DFT results

When FeCoPt2 (I4/mmm) is calculated with DFT-r2SCAN, the highest magnetic moment on any atom is 3.38 Bohr magnetons, the spontaneous magnetization is 1.28 T, the abs((N_↑ − N_↓)/(N_↑ + N_↓)) at E_F is 34 % and the energy advantage of parallel spin alignment over the best alternative arrangement is 22 meV per magnetic atom.

When Ni2O3 (R-3c) is calculated with DFT-r2SCAN, the highest magnetic moment on any atom is 0.94 Bohr magnetons, the spontaneous magnetization is 0.52 T, the abs((N_↑ − N_↓)/(N_↑ + N_↓)) at E_F is 100 % and the energy advantage of parallel spin alignment over the best alternative arrangement is 8 meV per magnetic atom.

We ran r²SCAN+U on Ca4Cr3VO16 (C222) (remark: the magnetic order is undecided) and found that its highest magnetic moment on any atom is 0.22 Bohr magnetons, its spontaneous magnetization is 0.04 T, its abs((N_↑ − N_↓)/(N_↑ + N_↓)) at E_F is 99 % and its energy advantage of parallel spin alignment over the best alternative arrangement is 0.0 meV per magnetic atom.

When Bi3Fe5O12 (Ia-3d) is calculated with DFT-r2SCAN, the highest magnetic moment on any atom is 3.81 Bohr magnetons, the spontaneous magnetization is 0.23 T and the energy advantage of parallel spin alignment over the best alternative arrangement is -303 meV per magnetic atom. In the lab, Bi3Fe5O12 (garnet, Ia-3d) shows a saturation magnetisation of 0.14 T (pulsed laser deposited film).